Crystal & Symmetry & Case & Method & Lowest optical phonon at the zone centre (negative if imaginary) [cm⁻¹] \\
\hline
PbCdTe2 (lead cadmium telluride) & P-4m2, #115 & - & DFT (PBEsol) & 21.27 \\
YI3 (yttrium iodide) & - & two-dimensional crystal, on the lattice of SbI3 & PW91 & 29.56 \\